formula & space group & system & theory & remark & result \\
\hline
NbCo3Si2 & P4/mmm & - & PBEsol+DMFT & - & largest persistent d-electron local moment in the paramagnet 0.216 Bohr magnetons; maximum equal-time d-shell moment 1.722 Bohr magnetons; quasiparticle mass enhancement factor m*/mb 1.444 \\
AgGaS2 & P3m1 & +3% uniaxial strain along [11-20], other dimensions held & GLLB-SC & doubtful: the cells may differ in a second way, such as a distortion that only some of them made, so their differences needn't come from the stated change & electron band mass 0.47 mₑ \\
La3Pd4Cu4 & Immm & +1% axial strain in the [100] direction & HSE06 & - & calculated band gap 0.0 eV \\
FePt2Zn & Pmmm & spins parallel & r2SCAN & - & net magnetization 1.0 μ_B/atom \\
Se2S & C2 & - & HSE06+D3 & doubtful: it relaxed to a cell whose proportions differ from the given one's by over 8% & calculated band gap 2.5 eV \\
TiWPtCu & Pm & - & r2SCAN & - & ρ_calc 13.79 g cm⁻³; mean nearest-neighbour (NN) spacing 2.634 angstrom; unit cell dimension a 5.772 angstrom; b 3.410 angstrom; c-axis length 5.999 angstrom; conventional unit cell angle β 90.28 degrees \\
K2AuCuSe2 & C2/m & -1.5% equibiaxial strain in (010) & r2SCAN & - & E_strained − E_unstrained 2.867 meV per atom; half-trace of the in-plane stress tensor (compression negative) -0.951 GPa \\
CaAg6Ge2 & P4/mmm & -1% equibiaxial strain in (001) & PET-OMat-S (machine-learned potential) & - & E_strained − E_unstrained 0.598 meV per atom; half-trace of the in-plane stress tensor (compression negative) -0.527 GPa \\
C5H8N4O4 & Cc & at a pressure of 4 GPa & HSE06+D3(BJ) & - & calculated band gap 4.7 eV \\
TiIrCuIn & F-43m & +0.8% equibiaxial strain in (111) & PBEsol & - & average DOS within approximately ±0.2 eV of the Fermi level 0.857 states/eV per atom; mean carrier speed at the Fermi energy 2.835 10⁵ m/s; E_strained − E_unstrained 1.542 meV per atom; half-trace of the in-plane stress tensor (compression negative) 2.144 GPa \\
FeCoPd4Ni10 & C2/m & -0.5% axial strain in the [010] direction & PBEsol & - & maximum distance from Ni to its first-shell neighbors 2.614 angstrom; average transverse strain 0.176 % \\
GeSi5 & P2/c & +3% equibiaxial strain in (001) & HSE06 & - & maximum distance from Ge to its first-shell neighbors 2.431 angstrom; strain along the (001) plane normal -2.219 % \\
Cd3Zn3SeTe5 & P2/m & at 1.5 GPa & r2SCAN & - & average volume per atom 25 A^3/atom \\
InGaSeTe & P-6m2 & - & B3LYP & - & calculated band gap 0.9 eV \\
TiCo5 & F-43m & +2.25% equibiaxial strain in (001) & LDA & - & average DOS within approximately ±0.2 eV of the Fermi level 1.366 states/eV per atom; spin polarization P close to the Fermi level -61.52 %; highest spin magnetic moment among all atomic sites 1.643 Bohr magnetons; E_MCA (positive: easy axis, negative: easy plane) -0.027 meV per atom; magneto-crystalline anisotropy energy (MAE) per volume (positive values favour an easy axis) -0.389 MJ/m³; orbital magnetic moment μL of the most magnetic species 0.063 Bohr magnetons \\
LiBSe2 & I-42d & - & r2SCAN & - & calculated band gap 2.4 eV \\
Fe13Ge3 & Pm-3m & +1.5% axial strain in the [111] direction & PBEsol & - & average DOS within approximately ±0.4 eV of the Fermi level 0.966 states/eV per atom; spin polarization P close to the Fermi level -4.49 %; highest spin magnetic moment among all atomic sites 2.488 Bohr magnetons; E_strained − E_unstrained 2.522 meV per atom; σ (uniaxial, tension positive) 4.789 GPa \\
In2Ga3N2Sb3 & R3m & - & LDA & - & average DOS within approximately ±0.2 eV of the Fermi level 0.216 states/eV per atom \\
Sc2Ru4GaZn & P4/mmm & - & PBEsol & - & average volume per atom 15 A^3/atom \\
Y3PSb2 & P-3m1 & - & HSE06 & - & compression modulus 72 GPa \\
BaSr3SeTe3 & Amm2 & -1% equibiaxial strain in (010) & GLLB-SC & doubtful & electron band mass 0.39 mₑ \\
La4Ge2SSe & Cmmm & at a pressure of 0.5 GPa & HSE06 & - & calculated band gap 0.0 eV \\
BaSr2O3 & C2/m & - & MACE-MPA-0 (machine-learned potential) & - & compression modulus 78 GPa \\
AlSn & P-6m2 & - & MS-PBEl & - & calculated band gap 0.0 eV \\
Sc2RuCu & Fm-3m & - & LDA & doubtful: it includes the strain energy of another functional's geometry & E_form -0.4 eV per atom \\
Bi3S4 & C2/m & - & HSE06 & - & calculated band gap 0.0 eV \\
YAuSi & P63/mmc & - & r2SCAN & - & C33 116.6 GPa; C44 49.92 GPa; ν (Hill average) 0.286; speed of sound (longitudinal, polycrystalline) 4.610 km s⁻¹; transverse wave speed cT in a polycrystalline solid 2.523 km s⁻¹; Debye temperature from elastic constants 305.2 K \\
Nb2Co7 & C2/m & +0.8% equibiaxial strain in (100) & r2SCAN & - & average DOS within approximately ±0.2 eV of the Fermi level 1.164 states/eV per atom; spin polarization P close to the Fermi level -50.07 %; highest spin magnetic moment among all atomic sites 1.595 Bohr magnetons \\
YbPt5 & Cm & - & PBEsol & doubtful: the average over energy may be far from the value at the Fermi level itself, and can even change the other way & average DOS within approximately ±0.2 eV of the Fermi level 3.098 states/eV per atom \\
BaNa2GeSSe3 & P1 & - & r2SCAN & - & E_form -1.3 eV per atom \\
In2ZnSiO4 & C2/m & +4.5% (001) biaxial strain, out-of-plane dimension fixed & r2SCAN & - & average DOS within approximately ±0.2 eV of the Fermi level 0.044 states/eV per atom; E_strained − E_unstrained 52.39 meV per atom; half-trace of the in-plane stress tensor (compression negative) 13.73 GPa \\
In2O & Imma & - & r2SCAN & - & spectral reflectance at 589 nm 60.06 %; optical constant n at 589 nm 2.143; extinction coefficient k at 589 nm 3.404; optical constant n at 193 nm 0.945; extinction coefficient k at 193 nm 1.752 \\